Calculated properties

| Compound | Space group | System | Method | Remark | Net spin moment of the cell [μB] | Largest spin moment on one atom [μB] |
|---|---|---|---|---|---|---|
| SrMoN3 (strontium molybdenum nitride) | P1, #1 | Ge on the N site (site 4 of 6), 1 in 18 | r2SCAN+D3(BJ)-ATM | - | 1 | 0.284 |
| Ga5Al2As5Sb2 | Cm, #8 | neutral vacant Sb site (next to 3 Al and 1 Ga), 42-atom cell | DFT-LDA | doubtful: the moment doesn't fit the electron count, so bands are partly filled on this k-mesh | 0.754 | 0.177 |